rev-vdW-DF2 run on the reaction cyclo[SiSiSi]* → SiSiSi* on Ru(10-15) (remark: not checked against measurements; an adsorbate's atoms are at most weakly bonded to each other) finished: ΔE of reaction with adsorbates at infinite separation = -0.92 eV
r2SCAN+rVV10//rev-vdW-DF2 run on decomposition of surface-bound Mo(cyclo-CCHCHCHCHCH) to adsorbed Mo and adsorbed cyclo-CCHCHCHCHCH on molybdenum (321) (remark: this method puts whole depositions too far uphill) finished: ΔE of reaction with adsorbates at infinite separation = 0.39 eV